Computed values

When B3 BeS (biaxial ε∥ = -1.5%, (111) plane) is calculated with DFT-HSE06, the theoretical energy gap is 3.9 eV. As measured, unstrained BeS (F-43m) has a band gap of 5.5 eV.
When Ti4FeCu3 (P4/mmm) is calculated with vdW-DF, the DOS within ~0.2 eV of EF is 0.992 states/eV per atom, the electron spin polarization in an energy window around EF is 5.40 % and the maximum site-projected spin moment is 0.720 Bohr magnetons.